PBEsol gives tetragonal ordered Zr$_{0.5}$Ti$_{0.5}$N (I4$_1$/amd) a near-Fermi-level density of states (DOS, window half-width ≈ 0.2 eV) of 0.395 states/eV per atom.
PBEsol gives a thin (100)-oriented layer of Ta$_2$WMo$_6$ (ca. 12 Å thick, in the ordered crystal's own setting, outermost Mo sites occupied by Ti) a near-Fermi-level density of states (DOS, window half-width ≈ 0.2 eV) of 0.748 states/eV per atom.